DFT results

When [CoCl(OH)(H2O)4]⁺ in aqueous solution (singlet with an octahedral ligand arrangement) is calculated with B3LYP-D4/C-PCM with 12 explicit outer waters (remark: a species may have a lower form), the mean bond length from Co to Cl is 2.254 Å, the mean bond length from Co to hydroxide is 1.883 Å, the mean bond length from Co to water is 1.950 Å, the number of hydrogen bonds donated to the outer waters is 8 and the number of hydrogen bonds accepted from the outer waters is 4.